| Crystal | System | Theory | Remark | Intrinsic-atomic-orbital (IAO) charge of C (ground state) [e] |
|---|---|---|---|---|
| model 3 of the polar SiO2/4H-SiC interfaces | C atom (bonded to 4 Si at 1.80 to 1.88 Å; 2.6 Å from the defect's centre; 1.5 Å into the 4H-SiC from the interface at the Si face (0001) of 4H-SiC) at a C dangling bond (backed by three Si, a C adatom on the hollow site) (charge -1; 0.4 Å into the amorphous SiO2 from the interface at the Si face (0001) of 4H-SiC) in a stack | DFT-HSE06 | one small model of the interface | -1.14 |